| compound | symmetry | case | method | remark | result |
|---|---|---|---|---|---|
| Zr2Hf2O | P4/mmm, no. 123 | - | SCAN | - | density of states N(E) averaged over approximately E_F ± 0.2 eV 0.664 states/eV per atom |
| GaZn2Nb | P4/mmm, no. 123 | - | r2SCAN | - | density of states N(E) averaged over approximately E_F ± 0.2 eV 0.200 states/eV per atom; average Fermi velocity 7.811 10⁵ m/s; free-carrier plasma energy averaged over all directions 5.011 eV; intraband plasma energy for polarisation parallel to the basal plane 5.069 eV; free-carrier plasma energy in the c direction 4.893 eV; direction-averaged ρλ 17.52 10⁻¹⁶ Ω m² |
| MnAgZnIn | P4mm | - | HISS | doubtful | density of states N(E) averaged over approximately E_F ± 0.2 eV 0.246 states/eV per atom |
| La2CuAl3 | Cm | - | HSE06 | - | density of states N(E) averaged over approximately E_F ± 0.2 eV 0.336 states/eV per atom; G_VRH 44.43 GPa; VRH-averaged elastic modulus E 106.8 GPa; Poisson's ratio ν_H in the Hill approximation 0.202; polycrystalline longitudinal sound velocity 4.832 km s⁻¹; v_t (polycrystal) 2.952 km s⁻¹ |
| InAg | Cmcm, no. 63 | - | HISS+SOC | - | density of states N(E) averaged over approximately E_F ± 0.2 eV 0.226 states/eV per atom |
| GaPtGe | F-43m, no. 216 | - | HSE06 | - | density of states N(E) averaged over approximately E_F ± 0.2 eV 0.275 states/eV per atom; average Fermi velocity 11.25 10⁵ m/s; G_VRH 26.69 GPa; VRH-averaged elastic modulus E 74.99 GPa; C11 159.0 GPa; C12 117.2 GPa |
| Y2Rh3Zn | R-3m | - | HSEsol | - | density of states N(E) averaged over approximately E_F ± 0.2 eV 0.436 states/eV per atom |
| Ti4TaCu3 | P4/mmm | - | r²SCAN+rVV10 | - | density of states N(E) averaged over approximately E_F ± 0.2 eV 1.244 states/eV per atom |
| nickel diselenide (NiSe2) | P-3m1, no. 164 | +1.2% biaxial strain in the (0001) plane | HISS+SOC | - | density of states N(E) averaged over approximately E_F ± 0.2 eV 0.344 states/eV per atom; average Fermi velocity 5.127 10⁵ m/s |
| PbRh5 | R32, no. 155 | - | AM05 | - | density of states N(E) averaged over approximately E_F ± 0.2 eV 1.651 states/eV per atom |
| PtRh | P4/mmm, no. 123 | - | HSE06 | - | density of states N(E) averaged over approximately E_F ± 0.2 eV 1.280 states/eV per atom |
| Ga3Pd2Ca | P6/mmm, no. 191 | - | r²SCAN+SOC | - | density of states N(E) averaged over approximately E_F ± 0.2 eV 0.446 states/eV per atom |
| TiPdTe4 | P-3m1 | - | WC | doubtful: the average over energy may be far from the value at the Fermi level itself, and can even change the other way | density of states N(E) averaged over approximately E_F ± 0.2 eV 0.586 states/eV per atom |
| GaInBSb3 | Imm2, no. 44 | - | LDA | - | density of states N(E) averaged over approximately E_F ± 0.2 eV 0.081 states/eV per atom |
| Ti3Se4Te2 | P3m1, no. 156 | - | optPBE-vdW | - | density of states N(E) averaged over approximately E_F ± 0.2 eV 0.412 states/eV per atom |
| RuV5 | Cmmm, no. 65 | - | HSE03+SOC | - | density of states N(E) averaged over approximately E_F ± 0.2 eV 0.755 states/eV per atom |
| Au2YMg | P63/mmc, no. 194 | - | PBEsol | - | density of states N(E) averaged over approximately E_F ± 0.2 eV 0.633 states/eV per atom |
| Mo4Ta | I4/m, no. 87 | +2.4% biaxial strain in the (001) plane | HSE06 | - | density of states N(E) averaged over approximately E_F ± 0.2 eV 0.396 states/eV per atom; strain-induced change in total energy 30.93 meV atom⁻¹; average of the two in-plane principal stresses (tension taken as positive) 12.45 GPa |
| Ta4NbWC3 | P3m1 | - | N12 | doubtful: the k-mesh, or the interpolation on it, may be too coarse | density of states N(E) averaged over approximately E_F ± 0.2 eV 0.317 states/eV per atom |
| AgPtMg2 | P4/mmm, no. 123 | - | PBEsol+SOC | - | density of states N(E) averaged over approximately E_F ± 0.2 eV 0.352 states/eV per atom |
| Sc2AsTe | P63/mmc, no. 194 | -1% biaxial strain in the (0001) plane | r2SCAN | - | density of states N(E) averaged over approximately E_F ± 0.2 eV 0.517 states/eV per atom; strain-induced change in total energy 2.012 meV atom⁻¹; average of the two in-plane principal stresses (tension taken as positive) -1.458 GPa |
| Mg2InN | R-3m | - | PBEsol | - | density of states N(E) averaged over approximately E_F ± 0.2 eV 0.260 states/eV per atom; average Fermi velocity 6.046 10⁵ m/s; G_VRH 33.94 GPa; VRH-averaged elastic modulus E 86.63 GPa; C11 171.6 GPa; C12 45.10 GPa |
| TiTaGe2 | P2/m, no. 10 | - | optB88-vdW | - | density of states N(E) averaged over approximately E_F ± 0.2 eV 0.530 states/eV per atom; average Fermi velocity 4.632 10⁵ m/s |
| Ni2Co | I4/mmm, no. 139 | -0.5% biaxial strain in the (001) plane | r2SCAN | - | density of states N(E) averaged over approximately E_F ± 0.2 eV 0.816 states/eV per atom; average Fermi velocity 3.973 10⁵ m/s; spin polarization near the Fermi level -63.82 %; maximum spin magnetic moment on a single atom 1.974 Bohr magnetons; strain-induced change in total energy 0.503 meV atom⁻¹; average of the two in-plane principal stresses (tension taken as positive) -1.637 GPa |